[DD-PBE0 on HSE06 geometries] wurtzite AlN [P63mc], Sc on Al's site next to Ti on Al's site, charge 0, spin 1/2, about Cs symmetry, nucleus: Al with 4 N at 1.85 to 1.90 Å, 3.19 Å from the atom with the most spin, mean of 2 alike (remark: the isotropic part lacks core polarization): isotropic ²⁷Al hyperfine coupling a = 3.26 MHz, axial ²⁷Al hyperfine coupling b (A∥ = a + 2b) = 0.67 MHz
[PBEsol on HSE06 geometries] alpha-Al2O3 [R-3c], Mg on Al's site next to Zn on Al's site, charge +1, spin 3/2, about C1 symmetry, nucleus: Al with 6 O at 1.83 to 1.99 Å, 6.6 Å from the atom with the most spin (remark: the isotropic part lacks core polarization): isotropic ²⁷Al hyperfine coupling a = -5.73 MHz, axial ²⁷Al hyperfine coupling b (A∥ = a + 2b) = 0.25 MHz